At the DFT-r2SCAN level, cadmium on the rhodium site (site 1 of 2) in Nb1 Rh1 (Pmma, #51) (1 in 12) shows a cell parameter a of 13.74 Å, a length of lattice vector b of 2.844 Å, a lattice parameter c of 4.863 Å, an average bond length at the dopant site (12 nearest neighbors) of 2.852 Å and a change in average atomic volume of 1.246 %. According to DFT-r2SCAN, an isolated sheet of Bi2 S3 Sb2 Te3 has a cell parameter a of 4.155 Å, a length of lattice vector b of 7.112 Å and a separation of the outermost nuclei along the surface normal of 7.737 Å. At the DFT-r2SCAN level, Cd4ZnSe2Te3 (R3m) shows a cell parameter a of 4.453 Å, a lattice parameter c of 54.66 Å, a ρ_calc of 5.602 g/cm3, a mean nearest-neighbour distance of 2.668 Å and a shortest interatomic distance of 2.452 Å. According to r2SCAN+D3(BJ), S7 Ta2 Te1 W2 (P3m1, #156) has a cell parameter a of 3.287 Å and a lattice parameter c of 25.06 Å.